According to r2SCAN on HSE06 geometries, B on Al's site next to Li on Al's site in wurtzite AlN (space group P63mc) (charge -1, spin 1/2, about C1 symmetry, nucleus: N with 4 Al at 1.88 to 1.90 Å, 2.93 Å from the atom with the most spin) (remark: in a test radical the isotropic part was over 25% off the all-electron value) has an isotropic hyperfine parameter A_iso of ¹⁴N of 2.37 MHz and an axial part b of the ¹⁴N hyperfine interaction (A∥ = a_iso + 2b) of 1.55 MHz. At the DD-PBE0 on HSE06 geometries level, Mn on Ga's site next to Zn on Ga's site in wurtzite GaN (space group P63mc) (charge 0, spin 3/2, about Cs symmetry, nucleus: N with 1 Mn at 1.81 Å, 2 Ga at 1.97 Å and 1 Zn at 2.13 Å, 1.81 Å from the atom with the most spin) shows an isotropic hyperfine parameter A_iso of ¹⁴N of -3.60 MHz, an axial part b of the ¹⁴N hyperfine interaction (A∥ = a_iso + 2b) of -1.95 MHz, a C_Q(¹⁴N) of 1.30 MHz and a spin density integrated over the atom's Voronoi cell of -0.088 electrons. According to hybrid DFT (HSE06), a N–H defect pair (N(B)–Hᵢ) in hexagonal BN (at the measured lattice, charge -2, spin 1/2, about C1 symmetry, nucleus: N with 3 B at 1.42 to 1.53 Å, 2.49 Å from the atom with the most spin) has an isotropic hyperfine parameter A_iso of ¹⁴N of 7.04 MHz, an axial part b of the ¹⁴N hyperfine interaction (A∥ = a_iso + 2b) of 1.10 MHz, a C_Q(¹⁴N) of -0.56 MHz, an EFG asymmetry (V_xx − V_yy)/V_zz of 0.20, a spin density integrated over the atom's Voronoi cell of 0.017 electrons and a local s-channel spin population (PAW-sphere projection) of 0.002 electrons.